At the r2SCAN+rVV10 level, the (1 0 0) surface of zinc telluride (ZnTe) (terminated by half a layer of Zn over Te, from the bulk band edges) shows an electron affinity of 3.3 eV. Experiment gives ZnTe (F-43m) an electron affinity of 3.5 eV (approximate value).

According to r2SCAN+rVV10, NiSnBi (space group R-3m) has an energy of exfoliation of 38.7 meV Å⁻², a layer exfoliation energy (ΔE_exf) of 100 meV atom⁻¹, an exfoliation energy E_exf referenced to a more stable stacking sequence of 41.4 meV Å⁻², a single-layer electronic density of states at the Fermi energy of 0.36 per eV per atom and a work function of the layer of 4.00 eV.

At the DFT-HSE06 level, a Si_Al-Ti_Al pair in alpha-aluminum(III) oxide shows a charge-state transition level (−/2−) referenced to the VBM of 7.28 eV, a charge-state transition level (−/2−) under the CBM of 0.83 eV, a charge-state transition level (2−/3−) referenced to the VBM of 8.04 eV, a charge-state transition level (2−/3−) under the CBM of 0.07 eV, a charge-state transition level (3−/4−) referenced to the VBM of 8.06 eV and a charge-state transition level (3−/4−) under the CBM of 0.05 eV.

According to r2SCAN with HSE06 band edges, Hᵢ in monoclinic SrGa₂Ge₂O₈ (space group P2₁/c) has a number of singly occupied orbitals in the +1 charge state of 0.00, a number of singly occupied orbitals in the 0 charge state of 1 and a number of singly occupied orbitals in the -1 charge state of 0.00.

According to DFT-r2SCAN, cubic Y₄RhAl (1 1 1) (space group F4̄3m) (terminated by 3 Y over RhAl₃) has a vacuum work function of 2.8 eV.

At the DFT-HSE06 level, orthorhombic Sr₇GeN₆ (1 0 0) (space group Pbcn) (terminated by Sr over Sr and N, from the bulk band edges) shows a VBM depth below vacuum of 2.1 eV.

According to DFT-HSE06, monoclinic Ca₂GaRuO₆ (0 0 1) (space group P2₁/c) (terminated by Ca₂O₂ over 2 O, from the bulk band edges) has a VBM depth below vacuum of 4.8 eV.

At the DFT-r2SCAN level, trigonal Hf₂ZrC₃ (0001) (space group P3̄m1) (terminated by half a layer of Zr over C) shows an out-of-plane displacement of outer zirconium atoms (positive away from the slab centre) of -0.26 Å.

At the DFT-r2SCAN level, orthorhombic Cu₂ZrF₈ (0 1 1) (space group I222) (terminated by F over CuF) shows an out-of-plane displacement of outer fluorine atoms (positive away from the slab centre) of -0.21 Å.

According to DFT-r2SCAN, the (100) surface of WMnB (space group Pnma) (ending in B over Mn) has a surface formation energy of 3.4 J m-2.

According to DD-RSH-CAM, Zn on In's site in AgZn3InS5 (space group P1) (site 1a at 0.5 0.74 0.2) (remark: further charges may be stable) has a charge-state transition level (+/−) referenced to the VBM of 0.64 eV and a charge-state transition level (+/−) under the CBM of 2.39 eV.

According to r2SCAN with HSE06 band edges, Al on Ge's site in Li2CaGeO4 (space group I-42m) has a number of singly occupied orbitals in the +1 charge state of 0.00, a number of singly occupied orbitals in the 0 charge state of 1 and a number of singly occupied orbitals in the -1 charge state of 0.00.

At the DFT-HSE06 level, a C_O-F_O pair in bixbyite diindium trioxide (remark: the host may rearrange around C_O–F_O(+5); C_O–F_O(+5) may not be converged; the host may rearrange around C_O(+4)) shows a pair binding energy (positive = bound) for C_O•••• + F_O• ⇌ (C_O–F_O)••••• of -1.15 eV.

At the DFT-HSE06 level, Fe on Sb's site in LaPdSbO6 (space group P312) (remark: further charges may be stable) shows a charge-state transition level (+/0) referenced to the VBM of 0.43 eV, a charge-state transition level (+/0) under the CBM of 3.12 eV, a charge-state transition level (0/2−) referenced to the VBM of 1.78 eV and a charge-state transition level (0/2−) under the CBM of 1.77 eV.

At the r2SCAN with HSE06 band edges level, V_As in triclinic Ga₂₇As₂₆N (space group P1) (Wyck. 1a, frac. coords. 0.87 0.5 0.22, most defect-favoring growth limit) shows a formation energy E_f of the defect with charge -3 for a Fermi level at the top of the valence band of 5.32 eV.

At the r2SCAN+rVV10 level, monoclinic AgPSe₄ (space group C2/c) shows a computed monolayer bandgap E_g of 0.99 eV.

According to DFT-HSE06, monoclinic Ag₂ZnIn₂S₅ (0 1 0) (space group Cm) (terminated by Ag₂ZnIn₂S₅ over Ag₂ZnIn₂S₅, from the bulk band edges) has an electron affinity of 4.8 eV.

According to DFT-r2SCAN, tetragonal NbMo₇ (1 0 1) (space group P4/mmm) (terminated by half a layer of NbMo over 2 Mo) has a surface formation energy of 3.3 J m-2.

At the DFT-HSE06 level, Seᵢ in orthorhombic ordered Mg₀.₅Zn₀.₅Se (space group Pmc2₁) (remark: further charges may be stable) shows a charge-state transition level (0/2−) referenced to the VBM of 2.81 eV and a charge-state transition level (0/2−) under the CBM of 0.19 eV.

According to DFT-HSE06, monoclinic Li₄Ca₂MgSi₂N₆ (0 0 1) (space group C2/m) (terminated by Li₂Si over N, from the bulk band edges) has a VBM depth below vacuum of 4.1 eV.

At the DFT-r2SCAN level, the (10-1) surface of Ti3C2O (space group C2/m) (ending in Ti3C2O over Ti3C2O) shows a vacuum work function of 3.2 eV.

According to DFT-r2SCAN, the random-alloy phase of GdₓY₁₋ₓVO₄ (x = 0.5) (space group I4₁/amd) has a V/N of 14 Å³ per atom.

At the r2SCAN with HSE06 band edges level, Te_Pb in tetragonal lead(II) tellurite (PbTeO₃) (space group P4₁) (growth conditions most conducive to defect formation) shows a defect formation energy E^f for a mid-gap Fermi level of 0.93 eV.

According to DFT-r2SCAN, the (001) surface of FeAsS (space group P21/c) (ending in As over S) has a computed band gap at the surface of 0.00 eV.